Nb2Cr3Al (R-3m, #166), neutral Nb vacancy (VNb), 24-atom supercell, elemental reference states by HSE06 (remark: doubtful: it includes the strain energy of another functional's geometry) → formation enthalpy 5.32 eV
Pt3Sn4 (C2/m, #12) by mBEEF → electronic DOS in a window of about ±0.2 eV centered on the Fermi energy 0.306 states/eV per atom
Ga2SbBi (I-42d, #122) by HSE06 → electronic DOS in a window of about ±0.4 eV centered on the Fermi energy 0.028 states/eV per atom
MgZrSn(001) surface (P4/nmm, #129), 7.8 Å thick film by r2SCAN → average nearest-neighbor distance 2.923 Å, slab thickness between the outermost nuclei 5.299 Å, closest atom–atom distance 2.922 Å
NbNi4 (Imma, #74) by HSE06 → computed band-gap energy 0.00 eV
HfTa2N (P4/nmm, #129), Zr on the Hf site (ZrHf), substitution level 1/8 by PET-OMat-S (machine-learned potential) → ΔE_sub -0.08 eV
CaTl3 (Pm-3m), (111) surface, 16.5 Å film by HSE06 (remark: doubtful: it includes the strain energy of another functional's geometry) → surface energy per unit area 0.40 J m⁻²
MgSc3Au2 (P4/mmm, #123), neutral Au-on-Sc antisite defect (AuSc) (14-fold site), 54-atom supercell, elemental reference states by rMS-RPBEl (remark: doubtful: it includes the strain energy of another functional's geometry) → formation enthalpy 0.33 eV
MgLa2O4 (Cmce, #64), Cu on the Mg site (CuMg), substitution level 1/4 by HSE06 → computed widest DOS gap near the Fermi level EF 4.100 eV, computed ε(lowest unoccupied) − ε(highest occupied) 4.100 eV, net μ_spin per cell 1 Bohr magnetons, largest local spin magnetic moment μ_spin 0.737 Bohr magnetons
HfZrPd4In2 (P-6m2), neutral Zr interstitial, 32-atom cell, from the pure elements by r2SCAN → formation enthalpy 0.90 eV
magnesium cyanamide (MgCN2) (R-3m, #166), Zr on the Mg site (ZrMg), substitution level 1/16 by LDA → net μ_spin per cell 2 Bohr magnetons, largest local spin magnetic moment μ_spin 0.960 Bohr magnetons
CoPt2Ni(110) surface (Pmm2, #25), 8.6 Å thick film by r2SCAN → average nearest-neighbor distance 2.545 Å, slab thickness between the outermost nuclei 6.577 Å, closest atom–atom distance 2.529 Å
Cd2Zn4S5Se (Cm), neutral Cd interstitial, 36-atom cell, from the pure elements by HSE06 → formation enthalpy 3.59 eV
ScSb3Se4Te2 (Pm, #6), sheet, 2 monolayers by rVV10 (remark: doubtful: the gap is so narrow that the bands may be crossed or inverted) → computed minimum vertical band gap 0.291 eV
Mg2ScVO6 (R3, #146) by PBEsol → computed widest DOS gap near the Fermi level EF 2.356 eV, computed ε(lowest unoccupied) − ε(highest occupied) 2.356 eV
half-Heusler TiPtGe (F-43m, #216), Li on the Ti site (LiTi), substitution level 1/8 by r2SCAN → a-axis lattice constant 5.952 Å, average of the 4 shortest interatomic distances from the doping site 2.627 Å, atomic volume change ΔΩ/Ω0 0.082 %
Bi4V2O11 (P-1, #2), neutral O vacancy (Vac_O) (site 5 of 6), supercell of 34 atoms by PBEsol (remark: doubtful: the moment doesn't fit the electron count, so bands are partly filled on this k-mesh) → computed widest DOS gap near the Fermi level EF 1.618 eV, computed ε(lowest unoccupied) − ε(highest occupied) 0.000 eV
Br4Cs2F2Ir (C2/m), Bi dopant on an Ir site, 1 of 4 replaced by vdW-DF-C09 → computed widest DOS gap near the Fermi level EF 1.478 eV, computed ε(lowest unoccupied) − ε(highest occupied) 0.000 eV
CsTmS2(11-20) surface (R-3m, #166), 4.0 Å thick film by PBEsol → surface energy per unit area 0.42 J m⁻²
Ag3PSe4 (Pmn21, #31), Al on the P site (AlP), substitution level 1/4 by HSE06 (remark: doubtful: it includes the strain energy of another functional's geometry) → ΔE_sub -0.47 eV
WMo2S6 (Cm), sheet, 2 layers by rVV10 → reciprocal of the direction-averaged inverse hole effective mass 1.124 mₑ
indium niobate (InNbO4) (P2/c, #13) by r2SCAN → incompressibility 182 GPa [observed: bulk modulus 179 GPa (wolframite)]
TiMoSeTe3 (P-1), neutral Se vacancy, 24-atom cell by r²SCAN+rVV10 (remark: doubtful: the average over energy may be far from the value at the Fermi level itself, and can even change the other way) → electronic DOS in a window of about ±0.4 eV centered on the Fermi energy 0.478 states/eV per atom
CsTlTe (P3m1), (11-20) surface, 7.5 Å film by r2SCAN → ionisation energy 3.38 eV
chalcopyrite ZnSiP2 (I-42d), Co substituting for Zn, 1 in 8 by AM05 (remark: doubtful: it includes the strain energy of another functional's geometry) → ΔE_sub 1.14 eV
Pt3Pd7 (P-1, #2) by optB88-vdW → electronic DOS in a window of about ±0.4 eV centered on the Fermi energy 1.649 states/eV per atom
MnCo4Ga3 (R-3m, #166), neutral Co vacancy (VCo) (8-fold site), supercell of 32 atoms by MGGAC → electronic DOS in a window of about ±0.4 eV centered on the Fermi energy 0.608 states/eV per atom, electron spin polarization in an energy window around EF -15.90 %, largest local spin magnetic moment μ_spin 3.615 Bohr magnetons
BaCu2Ga5(010) surface (Immm, #71), 14.2 Å thick film by HSE06 → computed band-gap energy 0.00 eV
Ni3AuIn2 (P-6m2), neutral Au-on-In antisite (9-fold site), 36-atom cell, from the pure elements by r2SCAN → formation enthalpy 1.27 eV
Mn2GeBr6 (C2/m, #12), Cu on the Mn site (CuMn), substitution level 1/8 by LDA (remark: doubtful: the moment doesn't fit the electron count, so bands are partly filled on this k-mesh) → computed widest DOS gap near the Fermi level EF 1.796 eV, computed ε(lowest unoccupied) − ε(highest occupied) 0.000 eV
CaY2Se4(110) surface (Imma, #74), 14.5 Å thick film by HSEsol+SOC (remark: doubtful: it includes the strain energy of another functional's geometry) → surface energy per unit area 0.45 J m⁻²
Sr2Bi2O5 (Pnma) by MACE-MPA-0 (machine-learned potential) → V/N 20.4 A^3/atom